Simulation summary

Ni3Pt4 (R3) / GGA-PBEsol / shear modulus G 87 GPa / tensile modulus 234 GPa
Cd31Be8RuTe40 (P1, No. 1) / r²SCAN+rVV10 / shear modulus G 17 GPa / tensile modulus 46 GPa
LiPr3Rh3 (Cmcm, No. 63) / r²SCAN / shear modulus G 18 GPa / tensile modulus 51 GPa
AgInS2 (Pna21) / r²SCAN / shear modulus G 15 GPa / tensile modulus 41 GPa
MnIn8(PF6)7F6 (P1, No. 1) / r²SCAN / shear modulus G 4 GPa / tensile modulus 11 GPa
L12 TaRh3 (Pm-3m, No. 221) / r²SCAN / shear modulus G 165 GPa / tensile modulus 416 GPa
C-type Y2O3 / r²SCAN+U / shear modulus G 66 GPa / tensile modulus 173 GPa [lab value: shear modulus 67 GPa, Young's modulus 175 GPa (298 K)]
Ti5In3 (P4/mmm, No. 123) / r²SCAN / shear modulus G 45 GPa / tensile modulus 119 GPa